{"compound": "amorphous In-Ga mixed oxide with a molar In-to-Ga ratio of 1:5", "system": "O atom (bonded to 1 In and 2 Ga at 1.84 to 2.09 Å), pristine, quenched model 3", "method": "HSE06 on r²SCAN geometries", "remark": "such values missed their lab check; a learned potential made the glass", "¹⁷O quadrupolar coupling constant C_Q [MHz]": 5.05}
{"compound": "(100) face of bare copper", "system": "ordered monolayer of the thiol C6HF5S (R-SH → RS* + ½ H2, R = pentafluorophenyl), Γ = 3.94 molecules nm⁻², 2/cell", "method": "r²SCAN+rVV10 on rev-vdW-DF2 geometries", "remark": "this kind of calculation missed its lab check; without the metal adatoms that real thiolates bind; such changes were mostly too negative", "work function shift ΔΦ on coating [eV]": 0.30}
{"compound": "initially bare β-Si3N4(10-10), after adsorbing 6.0 H per nm²", "system": "reaction 1/2 H2(g) → H(surface), 1.32 nm² cell", "method": "RPBE//r²SCAN+rVV10", "remark": "not checked against measurements; a rebuilt layer, which a real surface needn't reach", "cumulative average reaction energy up to this coverage, starting from zero [eV]": -1.46, "ΔEr averaged over the coverage interval starting at 4.5 nm⁻² and ending at this coverage [eV]": -1.31}
{"compound": "Ru(0001) with hcp-site O at one-quarter-monolayer coverage in a (2×2) arrangement", "system": "band of the antisymmetric Ru-O stretch of O bonded to Al and three Ru (one mode per cell) at the reacting site after the step AlMe3 → AlMe2* + Me*, supercell cross-section 1.0 nm²", "method": "PBEsol", "remark": "not checked against measurements; the product may have lower forms", "infrared band strength per cell for out-of-plane polarisation [km/mol]": 0.1}
{"compound": "C", "space_group": "Fd-3m", "system": "B on C's site next to a vacancy of C, net spin 0 μB at charge +1 and 1 μB at charge 0", "method": "DD-r²SCAN", "remark": "such values missed their lab check", "classical (Franck-Condon) emission energy for radiative electron capture at charge +1 [eV]": 4.68, "vertical electron photoionization energy of the defect in charge state 0 [eV]": 4.90, "vertical emission energy for recombination of a valence band hole with the defect in charge state 0 [eV]": 0.69, "vertical optical ionization energy, hole to the valence band, initial charge state +1 [eV]": 0.91}
{"compound": "amorphous 2:3:1 indium-gallium-zinc oxide", "system": "In atom (neighbours O at 2.13, 2.14, 2.14, 2.21 and 2.21 Å; H at 1.92 Å; nearest metal Ga at 3.17 Å; 1.92 Å from the defect) at interstitial H (charge -1; as H on metal; nearest metals In at 1.9 Å, In at 1.9 Å, In at 2.8 Å, Ga at 3.0 Å and Ga at 3.1 Å)", "method": "r²SCAN ΔSCF", "remark": "not checked against measurements; a learned potential made the glass; usually not the lowest form at this charge; includes a lasting rearrangement of the glass; without the cell's charged background, about 0.2 eV higher per unit of positive charge", "ΔBE(In 3d) relative to the In mean in the defect-free film [eV]": -0.54}
{"compound": "ferroelectric orthorhombic (Pca2_1) ZrO₂(111) sandwiched between short-circuited Ag(111) electrodes", "system": "single-domain slab with 6 cation planes, fcc silver strained to fit it, atomically abrupt interfaces, polarization measured from the cubic fluorite structure", "method": "PBEsol on r²SCAN+rVV10 geometries", "remark": "the same calculation in HSE06 missed its lab check; the electrode is strained by up to 6.2%", "electron SBH at the interface on the tail side of the polarization vector [eV]": 1.46, "n-type SBH (polarization into the interface) [eV]": 0.99, "p-type SBH (polarization away from the interface) [eV]": 2.38, "p-type SBH (polarization into the interface) [eV]": 2.85}
{"compound": "ZnO (space group P63mc) doped with 2.6×10²¹ cm⁻³ V (6.25% of the Zn sublattice)", "system": "neutral dopants in a periodic supercell, undoped r2SCAN lattice parameters, without SOC", "method": "TASK on r²SCAN geometries", "remark": "not checked against measurements; dopant states pin the Fermi level, so the carrier count is an estimate", "mean energy of the lowest V d resonance in the majority spin channel of the conduction band relative to the VBM [eV]": 3.72, "lower edge of the lowest majority-spin V d band in the conduction band relative to the VBM [eV]": 3.27, "top of the lowest majority-spin V d level in the conduction band above the valence band edge [eV]": 3.95, "occupancy of the lowest majority-spin V d level in the conduction band [%]": 13, "V-projected weight of the lowest spin-majority V d state in the conduction band [%]": 74}
{"compound": "Pd2Si", "space_group": "P-62m", "system": "Ca on Pd's site, the lowest of the inequivalent sites, rich limits set by the pure elements or spontaneous vacancies, ignoring other compounds", "method": "RPBE on r²SCAN geometries", "remark": "not checked against measurements", "solution energy of Ca under Pd-rich conditions, relative to bulk Ca [eV]": 0.08, "solution energy of Ca under Si-rich conditions, relative to bulk Ca [eV]": -0.92}
{"compound": "vapor-phase conversion of RhCl₃ into RhHBrCl₃ via HBr oxidative addition", "method": "transition-state theory with Eckart tunneling on ωB97M-V//ωB97X-D3(BJ)", "remark": "this method missed its lab check on rates; a ground state's spin is unsure; needs a change of spin, so may be far slower; may be far slower at low pressure; a path in another spin may be far faster", "base-10 logarithm of the probability of reaction per collision on the triplet surface at 100 °C in the high-pressure limit": -14.4, "base-10 logarithm of the probability of reaction per collision on the triplet surface at 200 °C in the high-pressure limit": -12.0, "base-10 logarithm of the probability of reaction per collision on the triplet surface at 300 °C in the high-pressure limit": -10.4, "base-10 logarithm of the probability of reaction per collision on the triplet surface at 400 °C in the high-pressure limit": -9.3}
{"compound": "Ga-site-doped GaAs (F-43m) with 3.4×10²⁰ Zr atoms per cm³ (1.56% of that sublattice)", "system": "neutral dopants in a periodic supercell, undoped r2SCAN lattice parameters", "method": "r²SCAN", "mean stress-free linear lattice strain [%]": 0.178, "dopant lattice expansion coefficient β = (Δa/a)/N [Å³]": 5.19}
{"compound": "interstitial Al in amorphous Ta₂O₅", "system": "defect charge +3, ensemble average over cells", "method": "HSE06 on r²SCAN geometries", "remark": "not checked against measurements; a learned potential made the glass", "diffusion barrier for 10 Å of travel starting at the global-minimum site [eV]": 2.47}